DFT results

- diamond cubic Si, H interstitial complexed with substitutional Al (Hᵢ–Al_Si), charge-state-specific ground-state geometry: DD-r²SCAN defect relaxation volume for q = 0 12.1 Å3, lowest (most negative or least positive) strain derivative of the formation energy among defect orientations, (001) biaxial tension, q = 0 -99 meV/%, largest (most positive or least negative) strain derivative of the formation energy among defect orientations, (001) biaxial tension, q = 0 -86 meV/%, strain derivative of the defect formation energy for uniaxial stress along [110] (tensile strain positive), charge state 0, minimum over defect orientations -53 meV/%, highest slope of formation energy vs. tensile strain among defect orientations, uniaxial stress along [110], charge 0 -37 meV/%
- monoclinic HfO₂, Os replacing Hf (Os_Hf), charge-state-specific ground-state geometry: DD-r²SCAN (remark: not checked against measurements) Ω_rel for q = +1 with E_F at the valence-band maximum -1.9 Å3, relaxation volume in charge state +1 with the Fermi level at the conduction band minimum -0.7 Å3
- 4H-SiC in P63mc, Al on Si's site, in its lowest form at each charge: r2SCAN (remark: not checked against measurements) defect relaxation volume for q = 0 3.5 Å3, dE_f/dε for biaxial strain in the (001) plane, tension positive, q = 0 -60 meV/%, strain derivative of the defect formation energy for uniaxial stress along [100] (tensile strain positive), charge state 0, minimum over defect orientations -70 meV/%, highest slope of formation energy vs. tensile strain among defect orientations, uniaxial stress along [100], charge 0 -1 meV/%